rev-vdW-DF2 run on cyclo[CCHCHCHCH]* → CHCHCHCHC* on the Si-terminated (110) slab of Mo5Si3 finished: C-C distance in the transition state (breaking bond) = 1.85 Å, magnitude of the transition state's imaginary frequency (rigid slab) = 345 cm-1, net Bader charge on the adsorbate in the transition state = -1.59 e, zero-point correction to the forward barrier = -0.09 eV
rev-vdW-DF2 run on CHCCCH* → 2 CHC* on Rh(100) finished: C-C distance in the transition state (breaking bond) = 1.86 Å, magnitude of the transition state's imaginary frequency (rigid slab) = 531 cm-1, net Bader charge on the adsorbate in the transition state = -0.65 e, zero-point correction to the forward barrier = -0.07 eV